| Formula | Functional | Result |
|---|---|---|
| Σ11(113) grain boundary in Cu with C in hole 1 and C for its tight atom | PET-MAD (a learned potential) | segregation energy per defect 0.216 eV; GB energy 0.999 J m-2; excess volume per unit area 1.54 angstrom |
| SiCl2 + H3Ge–Cl insertion reaction | OrbMol (a learned potential, on PBE0 structures) | entrance-channel well depth 25.40 kJ mol⁻¹; ΔE‡_ins 36.62 kJ mol⁻¹; overall reaction energy -168.45 kJ mol⁻¹ |